Calculated properties

PBEsol ΔSCF on HSE06 geometries predicts that a Si atom (bonded to 3 O at 1.62 to 1.67 Å and 1 Si at 2.42 Å; 1.3 Å from the defect's centre; 1.1 Å into the amorphous SiO2 from the SiO2/Hf0.5Zr0.5O2 interface nearest the channel's lower face) at an O vacancy (charge 0; 2.3 Å into the amorphous SiO2 from the SiO2/Hf0.5Zr0.5O2 interface nearest the channel's lower face) in a stack of Hf0.5Zr0.5O2/SiO2 gate stack on Si(001) (remark: atoms' shifts narrowly missed their lab check; one small model of the interface; includes a wider rearrangement of the stack; the frozen core made Si's shifts 12% too large in test molecules; includes this model's interface dipole) has a binding-energy shift of the Si 2p photoemission line from its mean position in the defect-free Si interior of 2.54 eV, an initial-state (IS) core-level shift ΔEIS of Si 2p, with the mean binding energy inside the defect-free silicon taken as zero of 1.02 eV and a Si 2p final-state shift, referenced to the mean peak position in the interior of the pristine Si of 1.52 eV.

binary-encounter-Bethe (BEB) theory on G0W0 levels//ωB97X-D3(BJ) predicts that gaseous InH2(OH) (name: dihydrido(hydroxo)indium) (remark: not checked against measurements) has a peak position of the electron-impact ionization cross section of 84 eV.

DD-r2SCAN gives the point defect Os_Sn in rutile SnO2 [P4_2/mnm] (in its lowest form at each charge) (remark: the supercell may bias an open shell's anisotropy; not checked against measurements) a dE_f/dε for biaxial strain in the (001) plane, tension positive, q = 0 of 87 meV/% and a dE_f/dε (uniaxial stress ∥ [100], tensile ε > 0, q = 0) of 17 meV/%.

HSE06-D3(BJ)//r2SCAN+rVV10 predicts that the etch step (*O)3Si(OH) + HF(g) + NH3(g) → (*O)3SiF + H2O(g) + NH3(g) (HF replacing OH, with NH3 as the proton's relay) on low quartz SiO2(10-10) with 7.6 vicinal silanols per square nanometre (1.31 nm² cell) (remark: not checked against measurements; a proton is already shared or passed in the adsorbed state) has a ΔE_ads of the co-adsorbed reactant pair (negative if favorable) of -1.72 eV.

PBEsol on HSE06 geometries predicts that the (N_P + V_Ga) complex in GaP (charge -2, spin 1/2, about C1 symmetry, nucleus: P with 4 Ga at 2.36 to 2.41 Å, 3.96 Å from the atom with the most spin) has a net spin within the atom's Voronoi cell of 0.041 electrons.

optB88-vdW//rev-vdW-DF2 gives the reaction Rh(acac)(cod)* → Rh(cod)* + acac* on Rh(111) precovered with 7.6 O per nm² (1.57 nm² cell, acac: acetylacetonate, cod: 1,5-cyclooctadiene) (remark: the same calculation in rev-vdW-DF2 missed its lab check on clean surfaces' barriers; the layer has a lower arrangement that the search missed; the layer rearranges into a higher form than its reference, and a lower one may exist; the search may have missed a lower arrangement of the layer) a transition-state energy referenced to the vapour-phase reactant of -0.90 eV.

RPBE predicts that an O vacancy near the interface of SiO2 on 4H-SiC, polar (0001)/(000-1) faces (3.1 Å into the amorphous SiO2 from interface 1, the Si face, (0001), of 4H-SiC against SiO2, total charge 0, reaction: Si-Si + NH3 → Si-NH2 + H-Si) (remark: one path at one site in one model; the bonds that change differ from those named; an end point may not be fully relaxed; the reactants have a lower arrangement; the products have a lower arrangement; not checked against measurements) has an energy of the final state relative to the initial state of -0.83 eV.

LAK on r2SCAN geometries predicts that an O atom (bonded to 2 In and 2 Zn; 3.08 Å from the defect) at an O vacancy holding two H (charge +2; as one H on metal and a hydroxyl; the missing O was bonded to 3 In and 1 Zn; nearest metals In at 2.0 Å, Zn at 2.3 Å, In at 2.4 Å, In at 2.8 Å and Zn at 2.8 Å) in amorphous In-Ga-Zn oxide (In:Ga:Zn = 2:1:3) (remark: such values missed their lab check; a learned potential made the glass) has a nuclear quadrupole coupling constant C_Q of ¹⁷O of -2.16 MHz.

B3LYP-D4/C-PCM predicts that the W-O bond-breaking step in wet etching of WO3 (modeled by the WO2(OH)-OWO2OH cluster) by liquid water (1 further explicit water, in pure water, hydrolysis) (remark: this method missed its lab check; the metal has fewer neighbors than in many solids, so may react far more easily than its film; the metal may hold too few waters; ωB97M-V's barriers on metals are below measured ones; forms with a further bridge, which can be much lower, were left out) has an increase in Gibbs energy at 25 °C across the pair of points setting the barrier in ωB97M-V of 36.7 kJ/mol.

PBE0-D3(BJ)/SMD//B3LYP-D4 with 12 explicit outer waters gives the acid–base equilibrium [Co(C2H3O2)(H2O)5]²⁺ ⇌ H⁺ + [Co(C2H3O2)(OH)(H2O)4]⁺ in aqueous medium (ligand, in any protonation state: acetate) (remark: the same calculation in ωB97M-V/SMD missed its lab check; the method's mean absolute error on like measurements is 2.2 log units) a pKa value at 25 °C of 0.1.

r²SCAN gives the (Ba_Hf + S_O) complex in baddeleyite-type HfO2 (charge -2, on the O site with 3 Hf at 2.04 to 2.14 Å) an O Bader charge (mean of 3 atoms, 2.4 Å from defect centre) of -1.32 e, a Bader atomic charge at a single Hf site (distance to defect centre: 2.7 Å) of 2.52 e, a Bader atomic charge at a single Hf site (distance to defect centre: 2.8 Å) of 2.52 e, an O Bader charge (mean of 2 atoms, 2.9 Å from defect centre) of -1.29 e, an O Bader charge (mean of 2 atoms, 3.5 Å from defect centre) of -1.35 e and a Bader atomic charge at a single O site (distance to defect centre: 3.6 Å) of -1.33 e.

ωB97M-V/SMD//B3LYP-D4 gives F⁻ attack, with NH4⁺, on the Si-Si bond of SiF2-Si in water, at an edge site of a ten-atom Si cluster capped with H that models a Si(100) surface (3 further explicit waters, etchant at 1 mol/L, its parts already together, an alternative to the lowest path found, associative path) (remark: this method missed its lab check; rough, as a constrained structure stands in for a saddle) a ΔG‡ at 25 °C (maximum rise in G from the reactants or any prior minimum) of 54.8 kJ/mol.

HSE06 ΔSCF on r2SCAN+rVV10 geometries predicts that a C atom (bonded to 2 H, C and S) of intact adsorbed EtSH on adsorbate-free wurtzite-type ZnO(10-10) (coverage 0.75 per nm²) (remark: not checked against measurements; at best metastable, as a reacted form is lower) has a C 1s binding energy shift referenced to C bonded to 2 H, C and S in gaseous ethanethiol of -0.22 eV.

PBEsol predicts that Ru solute at the Σ17(410)[001] STGB in fcc Cu (1.26 solute atoms per nm²) (remark: the same calculation in r2SCAN missed its lab check) has a ΔE_seg of the lowest-energy segregation site vs. the most stable bulk Cu site (negative = favourable) of -0.21 eV.

PBEsol predicts that diffusion of the O interstitial or interstitialcy along the (11-21) twin boundary in WC-type TaN (remark: not checked against measurements) has a segregation energy relative to the same defect in bulk TaN (negative = favourable) of -1.36 eV.

binary-encounter-Bethe (BEB) theory on G0W0 levels//ωB97X-D3(BJ) predicts that gaseous AlMe(OiPr) (name: isopropoxo(methyl)aluminium) (remark: not checked against measurements) has a peak position of the electron-impact ionization cross section of 70 eV.